Simulation summary

alpha-quartz SiO2 (space group P3221), Mg on Si's site next to a vacancy of O, charge +1, spin 1/2, about C1 symmetry, nucleus: O with 2 Si at 1.59 to 1.61 Å, 2.56 Å from the atom with the most spin; PBEsol on HSE06 geometries (remark: HSE06, which gave the structure, may spread the hole too far); isotropic hyperfine parameter a for ¹⁷O: -3.27 MHz; ¹⁷O axial hyperfine parameter b with A∥ = a + 2b: -7.78 MHz; ¹⁷O NQCC: -4.57 MHz; local spin population from Voronoi analysis: 0.045 electrons
monoclinic hafnium dioxide, iron replacing hafnium, charge 0, spin 2, about C1 symmetry, nucleus: O with 1 Fe at 2.06 Å and 3 Hf at 2.17 to 2.42 Å, 2.06 Å from the atom with the most spin; PBEsol on HSE06 geometries (remark: the ground state is unsure); isotropic hyperfine parameter a for ¹⁷O: -4.43 MHz; ¹⁷O axial hyperfine parameter b with A∥ = a + 2b: 1.23 MHz; ¹⁷O NQCC: -3.46 MHz; local spin population from Voronoi analysis: 0.049 electrons